First-principles data

stishovite (SiO<sub>2</sub>), (110) face, 6.0 Å film by PBE -> ionisation energy 8.11 eV [experiment: SiO2 (amorphous): ionisation energy = 9.4 eV]
Al<sub>2</sub>Cu in Cmcm, #63, Ga<sub>Al</sub> center (next to 8 Al and 4 Cu), 1 in 24 by PBE -> density of electronic states g(E) within roughly 0.4 eV on either side of the Fermi level 0.331 states/eV per atom